Simulation summary

A-type lanthana, oxygen divacancy ($\mathrm{V_{O}}$–$\mathrm{V_{O}}$), charge -2, spin 1, on the O site with 6 La at a mean 2.73 Å and the O site with 4 La at a mean 2.39 Å, about Cs symmetry, nucleus: La with 6 O at 2.38 to 2.85 Å, 3.69 Å from the atom with the most spin; DD-PBE0 on HSE06 geometries (remark: hardly checked against measurements for such a metal; the orbital term is left out, and may be large; the isotropic part lacks core polarization); ¹³⁹La Fermi contact hyperfine coupling: -37.5 MHz; axial component T of the ¹³⁹La A-tensor (A∥ = a$_{iso}$ + 2T): 3.82 MHz
HfZrO$_{4}$ (HZO) (space group Pc), La-on-Hf substitution ($\mathrm{La_{Hf}}$), polar orthorhombic phase, Hf and Zr in alternate (001) planes, charge 0, spin 1/2, about C1 symmetry, nucleus: La with 8 O at 2.22 to 3.03 Å, part of the defect, 4.7 Å from the atom with the most spin; DD-PBE0 on HSE06 geometries (remark: a lower, rearranged state exists; the defect's images may have set the spin's place; the isotropic part lacks core polarization); ¹³⁹La Fermi contact hyperfine coupling: 36.0 MHz; axial component T of the ¹³⁹La A-tensor (A∥ = a$_{iso}$ + 2T): 19.1 MHz
monoclinic hafnia (space group P2$_{1}$/c), La-on-Hf substitution ($\mathrm{La_{Hf}}$), charge 0, spin 1/2, about C1 symmetry, nucleus: La with 7 O at 2.24 to 2.44 Å, part of the defect, 2.36 Å from the atom with the most spin; PBEsol on HSE06 geometries (remark: the isotropic part lacks core polarization); ¹³⁹La Fermi contact hyperfine coupling: 98.2 MHz; axial component T of the ¹³⁹La A-tensor (A∥ = a$_{iso}$ + 2T): 48.2 MHz